First-principles data

- Al3NP2 [Imm2], under 10 GPa: HSE06 hybrid DFT calculated lowest direct bandgap 0.763 eV
- FeKO6Sc2 [R-3]: TPSSh net magnetic moment μ 0.3 μB per atom
- AlCo2Ge2 [P-3m1], (0001) biaxial strain, ε = -2%: DFT (PBEsol) lowest q = 0 optical phonon frequency ν_opt (minus sign if imaginary) 158.6 1/cm
- ScSnTe [P4/nmm], (001) biaxial strain, ε = +0.5%: HSE06 hybrid DFT (remark: without LO-TO splitting) highest phonon wavenumber at q = 0 (without LO–TO splitting) 200 1/cm
- AuMnPt6 [Fm-3m]: r2SCAN meta-GGA (remark: not the ground state) E_f -0.2 eV per atom
- CsLiZnSe2 [I-4m2]: DFT (PBEsol) elastic Debye temperature θD 225.6 K
- hexagonal tungsten disilicide, +0.8% strain applied along the [11-20] axis: DFT (PBEsol) E(ε) − E(0) 1.031 meV atom⁻¹, σ_uniaxial (tensile > 0) 3.088 GPa
- AuCuAsO4 [I-4]: DFT (PBEsol) D(E) averaged from about 0.2 eV below to about 0.2 eV above EF 0.420 states/eV per atom
- Cd2HfO4 [C2/m]: MACE-MPA-0+D3(BJ) (machine-learned potential) average volume per atom 13 Å3/atom
- Ag2GeHgS3Te [Cm], (001) biaxial strain, ε = -1.5%: optPBE-vdW average volume per atom 26 Å3/atom
- PtS4Se2Sn2 [C2/m]: PET-OMat-S+D3(BJ) (machine-learned potential) lowest q = 0 optical phonon frequency ν_opt (minus sign if imaginary) 56.15 1/cm
- ordered Al0.75Ga0.25P0.5As0.25Sb0.25 [Pmm2]: HISS calculated band gap 1.5 eV